AlPt₆Mg (P4/mmm) by r²SCAN -> states at the Fermi level per eV per atom of its element (Pt 5d) 0.81, states at the Fermi level per eV per atom of its element (Al 3p) 0.11
Pd₅FeV₂ (Pbam) by r²SCAN -> states at the Fermi level per eV per atom of its element (V 3d) 1.20, states at the Fermi level per eV per atom of its element (Fe 3d) 0.57, states at the Fermi level per eV per atom of its element (Pd 4d) 0.27
ordered InSb₀.₁₂₅As₀.₈₇₅ (F-43m) by r²SCAN+rVV10 -> states at the Fermi level per eV per atom of its element (In 5s) 0.00, states at the Fermi level per eV per atom of its element (In 5p) 0.00, states at the Fermi level per eV per atom of its element (Sb 5s) 0.00, states at the Fermi level per eV per atom of its element (Sb 5p) 0.006, states at the Fermi level per eV per atom of its element (As 4s) 0.00, states at the Fermi level per eV per atom of its element (As 4p) 0.003
IrLa₃Ge₃ (C2/m) by r²SCAN -> states at the Fermi level per eV per atom of its element (La 5d) 0.70, states at the Fermi level per eV per atom of its element (La 4f) 0.081, states at the Fermi level per eV per atom of its element (Ir 5d) 0.67, states at the Fermi level per eV per atom of its element (Ge 4s) 0.023, states at the Fermi level per eV per atom of its element (Ge 4p) 0.35
Cu₂PdLa (Cmcm) by r²SCAN -> states at the Fermi level per eV per atom of its element (La 5d) 0.66, states at the Fermi level per eV per atom of its element (La 4f) 0.079, states at the Fermi level per eV per atom of its element (Pd 4d) 0.15, states at the Fermi level per eV per atom of its element (Cu 3d) 0.073
UHg2 (P6/mmm) by r²SCAN -> states at the Fermi level per eV per atom of its element (U 6d) 0.37, states at the Fermi level per eV per atom of its element (U 5f) 0.64, states at the Fermi level per eV per atom of its element (Hg 5d) 0.014
SnSr₃N (Cmmm) by r²SCAN+rVV10 -> states at the Fermi level per eV per atom of its element (Sr 4d) 0.051, states at the Fermi level per eV per atom of its element (Sn 5s) 0.022, states at the Fermi level per eV per atom of its element (Sn 5p) 0.12, states at the Fermi level per eV per atom of its element (N 2p) 0.028
InAu₄Sc₂Y (R-3m) by r²SCAN -> states at the Fermi level per eV per atom of its element (Y 4d) 0.76, states at the Fermi level per eV per atom of its element (Sc 3d) 0.74, states at the Fermi level per eV per atom of its element (Au 5d) 0.075, states at the Fermi level per eV per atom of its element (In 5s) 0.027, states at the Fermi level per eV per atom of its element (In 5p) 0.22
Pd₂EuSb₂ (P4/nmm) by r²SCAN -> states at the Fermi level per eV per atom of its element (Eu 5d) 0.37, states at the Fermi level per eV per atom of its element (Eu 4f) 0.76, states at the Fermi level per eV per atom of its element (Pd 4d) 0.26, states at the Fermi level per eV per atom of its element (Sb 5s) 0.058, states at the Fermi level per eV per atom of its element (Sb 5p) 0.41
Zn₂MgSr₂ (Immm) by r²SCAN -> states at the Fermi level per eV per atom of its element (Sr 4d) 0.65, states at the Fermi level per eV per atom of its element (Zn 3d) 0.004
Au₂EuLa (P2₁/m) by r²SCAN -> states at the Fermi level per eV per atom of its element (La 5d) 1.20, states at the Fermi level per eV per atom of its element (La 4f) 0.11, states at the Fermi level per eV per atom of its element (Eu 5d) 0.71, states at the Fermi level per eV per atom of its element (Eu 4f) 0.40, states at the Fermi level per eV per atom of its element (Au 5d) 0.049
Pt₂MgCaGe₂ (P-3m1) by r²SCAN -> states at the Fermi level per eV per atom of its element (Ca 3d) 0.26, states at the Fermi level per eV per atom of its element (Pt 5d) 0.25, states at the Fermi level per eV per atom of its element (Ge 4s) 0.033, states at the Fermi level per eV per atom of its element (Ge 4p) 0.55
RhRuFeGe (F-43m) by r²SCAN -> states at the Fermi level per eV per atom of its element (Fe 3d) 0.91, states at the Fermi level per eV per atom of its element (Ru 4d) 0.27, states at the Fermi level per eV per atom of its element (Rh 4d) 0.50, states at the Fermi level per eV per atom of its element (Ge 4s) 0.012, states at the Fermi level per eV per atom of its element (Ge 4p) 0.16
Sc3MgPd4 (R-3m) by r²SCAN -> states at the Fermi level per eV per atom of its element (Sc 3d) 0.75, states at the Fermi level per eV per atom of its element (Pd 4d) 0.18
Cu₄La₃Si₄ (Immm) by r²SCAN -> states at the Fermi level per eV per atom of its element (La 5d) 0.67, states at the Fermi level per eV per atom of its element (La 4f) 0.063, states at the Fermi level per eV per atom of its element (Cu 3d) 0.10, states at the Fermi level per eV per atom of its element (Si 3p) 0.29
Hf6RhSe2 (P-62m) by r²SCAN -> states at the Fermi level per eV per atom of its element (Hf 5d) 0.62, states at the Fermi level per eV per atom of its element (Rh 4d) 0.27, states at the Fermi level per eV per atom of its element (Se 4p) 0.046
AgPt₅P₂ (Immm) by r²SCAN -> states at the Fermi level per eV per atom of its element (Pt 5d) 0.41, states at the Fermi level per eV per atom of its element (Ag 4d) 0.037, states at the Fermi level per eV per atom of its element (P 3p) 0.43
Zn₃Pd₁₂Ta (P4/mmm) by r²SCAN -> states at the Fermi level per eV per atom of its element (Ta 5d) 0.64, states at the Fermi level per eV per atom of its element (Pd 4d) 0.81, states at the Fermi level per eV per atom of its element (Zn 3d) 0.018
NiCo₃Y₂Ge₄ (P-4m2) by r²SCAN -> states at the Fermi level per eV per atom of its element (Y 4d) 0.62, states at the Fermi level per eV per atom of its element (Co 3d) 0.98, states at the Fermi level per eV per atom of its element (Ni 3d) 0.39, states at the Fermi level per eV per atom of its element (Ge 4s) 0.042, states at the Fermi level per eV per atom of its element (Ge 4p) 0.32
V₂ZnTe₄ (I4₁/amd) by r²SCAN+rVV10 -> states at the Fermi level per eV per atom of its element (Zn 3d) 0.003, states at the Fermi level per eV per atom of its element (V 3d) 0.30, states at the Fermi level per eV per atom of its element (Te 5s) 0.002, states at the Fermi level per eV per atom of its element (Te 5p) 0.11
CoYSi (P4/nmm) by r²SCAN -> states at the Fermi level per eV per atom of its element (Y 4d) 0.54, states at the Fermi level per eV per atom of its element (Co 3d) 0.44, states at the Fermi level per eV per atom of its element (Si 3p) 0.26
ScPd9Ga2 (P4/mmm) by r²SCAN -> states at the Fermi level per eV per atom of its element (Sc 3d) 0.34, states at the Fermi level per eV per atom of its element (Pd 4d) 0.75, states at the Fermi level per eV per atom of its element (Ga 4s) 0.19, states at the Fermi level per eV per atom of its element (Ga 4p) 0.16
Fe₄Ge (P-1) by r²SCAN -> states at the Fermi level per eV per atom of its element (Fe 3d) 0.35, states at the Fermi level per eV per atom of its element (Ge 4s) 0.041, states at the Fermi level per eV per atom of its element (Ge 4p) 0.27
YZr2Fe9 (R-3m) by r²SCAN -> states at the Fermi level per eV per atom of its element (Y 4d) 0.35, states at the Fermi level per eV per atom of its element (Zr 4d) 0.38, states at the Fermi level per eV per atom of its element (Fe 3d) 0.39
Sn₃AgK₂S₈ (R3m) by r²SCAN+rVV10 -> states at the Fermi level per eV per atom of its element (Ag 4d) 0.43, states at the Fermi level per eV per atom of its element (Sn 5s) 0.003, states at the Fermi level per eV per atom of its element (Sn 5p) 0.004, states at the Fermi level per eV per atom of its element (S 3p) 0.19
TiIn₃Sc₃Se₈ (R-3m) by r²SCAN+rVV10 -> states at the Fermi level per eV per atom of its element (Sc 3d) 0.10, states at the Fermi level per eV per atom of its element (In 5s) 0.023, states at the Fermi level per eV per atom of its element (In 5p) 0.017, states at the Fermi level per eV per atom of its element (Ti 3d) 0.88, states at the Fermi level per eV per atom of its element (Se 4p) 0.026
YbRhIn2 (Cmcm) by r²SCAN -> states at the Fermi level per eV per atom of its element (Yb 5d) 0.32, states at the Fermi level per eV per atom of its element (Yb 4f) 1.35, states at the Fermi level per eV per atom of its element (Rh 4d) 0.46, states at the Fermi level per eV per atom of its element (In 5s) 0.040, states at the Fermi level per eV per atom of its element (In 5p) 0.35
In₄Ag₃PdSr₂ (P-4m2) by r²SCAN -> states at the Fermi level per eV per atom of its element (Sr 4d) 0.58, states at the Fermi level per eV per atom of its element (Pd 4d) 0.23, states at the Fermi level per eV per atom of its element (Ag 4d) 0.062, states at the Fermi level per eV per atom of its element (In 5s) 0.055, states at the Fermi level per eV per atom of its element (In 5p) 0.71
V₂LiO₄ (R-3m) by r²SCAN+U -> states at the Fermi level per eV per atom of its element (V 3d) 0.19, states at the Fermi level per eV per atom of its element (O 2p) 0.026
ThTe (thorium monotelluride) (Pm-3m) by r²SCAN+rVV10 -> states at the Fermi level per eV per atom of its element (Th 6d) 0.47, states at the Fermi level per eV per atom of its element (Th 5f) 0.23, states at the Fermi level per eV per atom of its element (Te 5s) 0.002, states at the Fermi level per eV per atom of its element (Te 5p) 0.023
Zn₄Pt₃Ni (I4/mmm) by r²SCAN -> states at the Fermi level per eV per atom of its element (Ni 3d) 0.37, states at the Fermi level per eV per atom of its element (Pt 5d) 0.16, states at the Fermi level per eV per atom of its element (Zn 3d) 0.008
Cu₃SiSe₂S₂ (C2) by r²SCAN -> states at the Fermi level per eV per atom of its element (Cu 3d) 0.86, states at the Fermi level per eV per atom of its element (Si 3p) 0.051, states at the Fermi level per eV per atom of its element (Se 4p) 0.92, states at the Fermi level per eV per atom of its element (S 3p) 0.65